First-principles data

Task: estimate the DFT-r2SCAN result for Y13Ag2 (space group P-1, triclinic).
Answer: electron occupation of the 4d subshell per yttrium atom 2.1, Y 4d-band center vs. E_F (occupied states) -0.95 eV, electron occupation of the 4d subshell per silver atom 9.7 and Ag 4d-band center vs. E_F (occupied states) -5.00 eV

Task: estimate the DFT-r2SCAN result for LiSrIn (space group Imma, orthorhombic).
Answer: electron occupation of the 5s subshell per indium atom 1.5, In 5s-band center vs. E_F (occupied states) -5.12 eV, electron occupation of the 5p subshell per indium atom 3.0 and In 5p-band center vs. E_F (occupied states) -1.32 eV

Task: estimate the DFT-r2SCAN result for Ni5Ga6 (space group Immm, orthorhombic).
Answer: electron occupation of the 3d subshell per nickel atom 8.9, Ni 3d-band center vs. E_F (occupied states) -2.26 eV, electron occupation of the 4s subshell per gallium atom 1.1, Ga 4s-band center vs. E_F (occupied states) -7.63 eV, electron occupation of the 4p subshell per gallium atom 2.3 and Ga 4p-band center vs. E_F (occupied states) -4.59 eV

Task: estimate the r²SCAN+rVV10 result for NiAu2Bi4 (space group R-3m, rhombohedral).
Answer: electron occupation of the 6p subshell per bismuth atom 3.2 and Bi 6p-band center vs. E_F (occupied states) -3.17 eV

Q: What does DFT-r2SCAN give for La2Zn3AlGe4 (space group P-4m2)?
A: The electron occupation of the 3p subshell per aluminum atom is 2.0, the Al 3p-band center vs. E_F (occupied states) is -4.95 eV, the electron occupation of the 4s subshell per germanium atom is 1.5, the Ge 4s-band center vs. E_F (occupied states) is -9.10 eV, the electron occupation of the 4p subshell per germanium atom is 3.3 and the Ge 4p-band center vs. E_F (occupied states) is -3.49 eV.

Task: estimate the r²SCAN+U result for NiPt2O2(AsO4) (space group C2/c, monoclinic).
Answer: electron occupation of the 4p subshell per arsenic atom 1.6, As 4p-band center vs. E_F (occupied states) -4.96 eV, electron occupation of the 2p subshell per oxygen atom 4.9 and O 2p-band center vs. E_F (occupied states) -4.50 eV

Task: estimate the DFT-r2SCAN result for Ti6SnBi2 (space group P-62m).
Answer: electron occupation of the 3d subshell per titanium atom 3.0, Ti 3d-band center vs. E_F (occupied states) -1.53 eV, electron occupation of the 5s subshell per tin atom 1.3, Sn 5s-band center vs. E_F (occupied states) -8.64 eV, electron occupation of the 5p subshell per tin atom 3.2 and Sn 5p-band center vs. E_F (occupied states) -3.21 eV

Q: What does r²SCAN+rVV10 give for In2TiTa2Se6 (space group C2/m, monoclinic)?
A: The electron occupation of the 5s subshell per indium atom is 1.5, the In 5s-band center vs. E_F (occupied states) is -4.55 eV, the electron occupation of the 5p subshell per indium atom is 1.4, the electron occupation of the 3d subshell per titanium atom is 2.7, the Ti 3d-band center vs. E_F (occupied states) is -2.75 eV and the electron occupation of the 5d subshell per tantalum atom is 3.9.

Q: What does DFT-r2SCAN give for HfTi2NiPd3As4 (space group Pm, monoclinic)?
A: The electron occupation of the 5d subshell per hafnium atom is 3.1, the Hf 5d-band center vs. E_F (occupied states) is -3.31 eV, the electron occupation of the 3d subshell per titanium atom is 2.9, the Ti 3d-band center vs. E_F (occupied states) is -2.23 eV, the electron occupation of the 3d subshell per nickel atom is 8.9 and the Ni 3d-band center vs. E_F (occupied states) is -2.11 eV.

Q: What does DFT-r2SCAN give for La2Pd2Zn15 (space group R-3m, rhombohedral)?
A: The electron occupation of the 3d subshell per zinc atom is 10 and the Zn 3d-band center vs. E_F (occupied states) is -7.55 eV.

Task: estimate the DFT-r2SCAN result for Li2YPO (space group P4/mmm, tetragonal).
Answer: electron occupation of the 4d subshell per yttrium atom 1.9, Y 4d-band center vs. VBM (occupied states) -3.06 eV, electron occupation of the 3p subshell per phosphorus atom 4.3, P 3p-band center vs. VBM (occupied states) -1.75 eV, electron occupation of the 2p subshell per oxygen atom 5.2 and O 2p-band center vs. VBM (occupied states) -3.88 eV

Task: estimate the DFT-r2SCAN result for Y2CSe (space group P63/mmc).
Answer: electron occupation of the 4d subshell per yttrium atom 1.8, electron occupation of the 2p subshell per carbon atom 3.4, C 2p-band center vs. VBM (occupied states) -1.16 eV, electron occupation of the 4p subshell per selenium atom 4.7 and Se 4p-band center vs. VBM (occupied states) -3.19 eV

Task: estimate the r²SCAN+rVV10 result for IBr3Cl2 (space group C2/c, monoclinic).
Answer: electron occupation of the 5p subshell per iodine atom 4.5, I 5p-band center vs. VBM (occupied states) -2.66 eV, electron occupation of the 4p subshell per bromine atom 5.0, Br 4p-band center vs. VBM (occupied states) -2.06 eV, electron occupation of the 3p subshell per chlorine atom 5.2 and Cl 3p-band center vs. VBM (occupied states) -2.09 eV

Q: What does DFT-r2SCAN give for L12 TaIr3?
A: The electron occupation of the 5d subshell per tantalum atom is 3.8, the Ta 5d-band center vs. E_F (occupied states) is -3.94 eV, the electron occupation of the 5d subshell per iridium atom is 7.9 and the Ir 5d-band center vs. E_F (occupied states) is -3.68 eV.

Q: What does DFT-r2SCAN give for YPd6In (space group P4/mmm, tetragonal)?
A: The electron occupation of the 5p subshell per indium atom is 1.8 and the In 5p-band center vs. E_F (occupied states) is -3.68 eV.

Task: estimate the DFT-r2SCAN result for Mn4Ni15Si (space group P4/mmm, tetragonal).
Answer: electron occupation of the 3d subshell per manganese atom 5.7, Mn 3d-band center vs. E_F (occupied states) -2.56 eV, electron occupation of the 3d subshell per nickel atom 8.8, Ni 3d-band center vs. E_F (occupied states) -2.17 eV, electron occupation of the 3p subshell per silicon atom 3.1 and Si 3p-band center vs. E_F (occupied states) -5.10 eV